Calculated properties

At the RPBE//rev-vdW-DF2 level, CH3CCH adsorbed on Rh(111) (remark: the same calculation in rev-vdW-DF2 missed its lab check on binding energies) shows a harmonic free energy of adsorption at 10 Pa (200 °C) of -0.57 eV, a harmonic free energy of adsorption at 10 Pa (300 °C) of -0.31 eV and a harmonic free energy of adsorption at 10 Pa (400 °C) of -0.05 eV. According to ωB97M-V//r2SCAN+rVV10, the reaction BCl3 → BCl2* + Cl* (opening one of the surface's Si-O bonds) on dried a-SiO2 with strained, exposed Si sites and 1.4 free OH/nm² (1.45 nm² of surface per supercell) (remark: not checked against measurements; one patch of a glass that a learned potential made; the slab has a lower form) has a reaction energy (from the separated reactants to the adsorbed products) of -1.85 eV. According to rev-vdW-DF2, the elementary step SiIN(C(CH3)(NCH3))(CH3)* → SiI* + Me-amd* on the silicon-terminated (111) surface of CoSi2 (Me-amd: N,N'-dimethylacetamidinate) has a N-Si distance in the transition state (breaking bond) of 2.46 Å, a magnitude of the transition state's imaginary frequency (rigid slab) of 62 cm-1, a net Bader charge on the adsorbate in the transition state of -0.53 e and a zero-point correction to the forward barrier of -0.03 eV. At the hybrid DFT (HSE06) level, a substitutional vanadium atom in elemental silicon (charge-state-specific ground-state geometry) (remark: the spin is unsure) shows a transition level above the valence band top at a hydrostatic volume change of -1.5% (0/-1) of 0.230 eV, a transition level above the valence band top at a hydrostatic volume change of +1.5% (0/-1) of 0.213 eV, a transition level above the valence band top at -2% biaxial strain in the (001) plane in the most favourable orientation (0/-1) of 0.220 eV, a transition level above the valence band top at +2% biaxial strain in the (001) plane in the most favourable orientation (0/-1) of 0.074 eV, a transition level above the valence band top at -1% strain under uniaxial stress along [110] in the most favourable orientation (0/-1) of 0.171 eV and a transition level above the valence band top at +1% strain under uniaxial stress along [110] in the most favourable orientation (0/-1) of 0.187 eV. According to ωB97M-V//ωB97X-D3(BJ), the gas-phase dissociative ionization e⁻ + CdMe2 → CdMe⁺ + CH3 + 2 e⁻ (remark: not checked against measurements) has a thermochemical threshold energy at 0 K of 9.76 eV. According to DFT (r2SCAN), an H atom (neighbours In at 2.18 Å (which has 5 O); nearest O at 2.67 and 2.68 Å; H at 0.884 Å) at an O vacancy holding two H (charge +1; as H2; the missing O was bonded to 2 In, 1 Ga and 1 Zn; nearest metals Zn at 2.2 Å, Ga at 2.3 Å, In at 2.6 Å, In at 2.6 Å and Ga at 3.2 Å) in amorphous InGaZnO4 of low density (4.75 g/cm³) (remark: a learned potential made the glass; this form is never the stable one in HSE06) has a net s spin on the atom (in its PAW sphere) of 0.065 electrons. According to LC-ωPBE-D3(BJ)/SMD//B3LYP-D4, the aqueous cleavage of the Si-Si bond of Si(SiH3)(CH3)(OH)-SiH3 (a cluster model of silicon with carbon) by F⁻ (microsolvated by 3 extra waters, 1 mol/L etchant, associative route) (remark: this method missed its lab check) has a Gibbs energy of the product complex relative to the separated reactants (25 °C) of -47.1 kJ/mol. At the a collision-limit estimate on PBE0-D3(BJ) level, the gas-phase reaction Nb(nPr)Cl4 → NbCl4 + nPr (remark: not checked against measurements) shows a log10 of an upper bound on the high-pressure rate constant in s⁻¹ (200 °C) of 3.5, a log10 of an upper bound on the high-pressure rate constant in s⁻¹ (300 °C) of 6.4 and a log10 of an upper bound on the high-pressure rate constant in s⁻¹ (400 °C) of 8.4. At the PBE0-D4//rev-vdW-DF2 level, PbBr2(s) (chain structure, space group Pnma, 4 formula units per primitive cell) (remark: the same calculation in rev-vdW-DF2 missed its lab check on differences between like compounds; melting and decomposition are ignored; the crystal's vibrations may need more k-points) shows a log10 of the vapor pressure in Pa (25 °C) of -18.2, a log10 of the vapor pressure in Pa (425 °C) of 0.3, a log10 of the vapor pressure in Pa (475 °C) of 1.2, a log10 of the vapor pressure in Pa (525 °C) of 2.0 and a sublimation temperature at a vapor pressure of 1 Torr of 809 K. According to PBEsol ΔSCF on r2SCAN geometries, an Al atom (bonded to 5 O at 1.78 to 2.09 Å; 2.1 Å from the defect's centre; 3.8 Å into the amorphous Al2O3 from the electrode's outer plane) at interstitial H (2.5 Å into the amorphous Al2O3 from the electrode's outer plane) in a stack of amorphous Al2O3 between TiN(001) electrodes with 5.2 more O per nm² (remark: atoms' shifts narrowly missed their lab check; one small model of the interface; the stack has a lower, rebuilt form; the shift's zero is unsure by a few tenths of an eV; the frozen core made Al's shifts 12% off in test molecules) has a core-level Al 2p binding-energy shift (relative to the mean line 3 to 5.5 Å from the metal in the amorphous Al2O3 without the defect) of 0.24 eV, an initial-state part of the Al 2p shift (relative to the mean line 3 to 5.5 Å from the metal in the amorphous Al2O3 without the defect) of 0.28 eV and a final-state (screening) part of the Al 2p shift (relative to the mean line 3 to 5.5 Å from the metal in the amorphous Al2O3 without the defect) of -0.04 eV. According to transition-state theory on r2SCAN+rVV10 with RPBE's prefactor, a single Mo adatom on Co(0001) with Bi in a quarter of its top layer (remark: not checked against measurements; the adatom is metastable, as it's lower once it enters or rearranges the surface; the added element's arrangement is assumed; the prefactor is assumed, and may be tenfold off) has a rate per path of exchange with a surface atom (25 °C) of 74000 s⁻¹, a rate per path of exchange with a surface atom (100 °C) of 2.4e+06 s⁻¹, a rate per path of exchange with a surface atom (250 °C) of 1.2e+08 s⁻¹ and a rate per path of exchange with a surface atom (400 °C) of 1.1e+09 s⁻¹. At the HSE06 on r2SCAN+rVV10 geometries level, (Y_Al, O_N) defect pair at the 180° domain wall parallel to (10-10) in hexagonal wurtzite AlN (IDB* inversion domain boundary, zigzag, net defect charge +1e, x, y, z = (0.333, 0.667, 0) and (-0.333, 0.333, 0) in the nonpolar parent phase, one defect in every 93 Å² of boundary) (remark: not checked against measurements; uncorrected for its images' field, which can attract the wall) shows a binding energy to the wall (positive if they attract) of 0.208 eV and a size of its energy difference between the two domains of 0.000 eV.